With r²SCAN, we obtain for an O atom (bonded to 2 In and 1 Ga; 3.31 Å from the defect) at interstitial H (charge +1; as a hydroxyl; nearest metals Zn at 2.6 Å, Zn at 2.6 Å and In at 3.1 Å) in low-density amorphous structure of InGaZnO<sub>4</sub> at 4.75 grams per cubic centimetre (remark: not checked against measurements; a learned potential made the glass; without the cell's charged background, about 0.2 eV higher per unit of positive charge; with the core hole its sign may differ) an O 1s BE shift (initial state only) vs. mean O BE of the defect-free film of 0.25 eV and an initial-state O 1s core-level shift (CLS) from the same atom's binding energy in the pristine structure of 0.15 eV.